Simulation summary

When a Hf atom (in Cl2HHfO; bonded to O and 2 Cl, and to 2 O of the surface) of the adsorbed product of the step O-HfCl3* + H2O → O-HfCl2(OH)* + HCl (earlier: HfCl4 binds at O-H and loses Cl as HCl) on (101) surface of α-cristobalite SiO2 with a single-silanol density of 4.9 nm⁻² (surface coverage 0.61 nm⁻²) is calculated with r2SCAN+rVV10 (remark: the product may have lower forms), the hafnium–oxygen bond length is 1.99 Å, the minimum Hf–Cl bond length is 2.34 Å, the d_max(Hf–Cl) is 2.39 Å, the shortest adsorbate–surface Hf–O distance is 1.92 Å, the Hf-O bond length to surface (max) is 2.32 Å and the height relative to the topmost heavy atom of the surface before adsorption is 1.2 Å.
When a Hf atom (in Cl2HHfO; bonded to O and 2 Cl, and to 3 O of the surface) of the adsorbed product of the step O-HfCl3* + H2O → O-HfCl2(OH)* + HCl (earlier: HfCl4 binds at O-H and loses Cl as HCl) on hydroxylated monoclinic ZrO2(-111), with 4.5 bridging OH per nm² (coverage 0.75 per nm²) is calculated with r2SCAN+rVV10 (remark: the product may have lower forms), the hafnium–oxygen bond length is 2.17 Å, the minimum Hf–Cl bond length is 2.38 Å, the d_max(Hf–Cl) is 2.51 Å, the shortest adsorbate–surface Hf–O distance is 1.91 Å, the Hf-O bond length to surface (max) is 2.24 Å and the height relative to the topmost heavy atom of the surface before adsorption is 0.9 Å.
We ran r2SCAN+rVV10 on a Hf atom (in C13H17HfO; bonded to O and 10 C, and to O of the surface) of the adsorbed product of the step O-H* + Hf(MeCp)2Me(OMe) → O-Hf(MeCp)2(OMe)* + CH4 on HfO2(-111) (monoclinic, hydroxylated, 2.3 terminal OH nm⁻² + 2.3 bridging OH nm⁻²) (surface coverage 0.76 nm⁻²) (remark: the product may have lower forms) and found that its hafnium–oxygen bond length is 2.11 Å, its minimum Hf–C bond length is 2.48 Å, its d_max(Hf–C) is 2.63 Å, its Hf–O(surf) bond length is 1.93 Å and its height relative to the topmost heavy atom of the surface before adsorption is 1.6 Å.
We ran r2SCAN+rVV10 on a Hf atom (bonded to 4 O) of gaseous tetrakis(tert-butoxo)hafnium (Hf(OtBu)4) (free molecule) and found that its hafnium–oxygen bond length is 1.92 Å.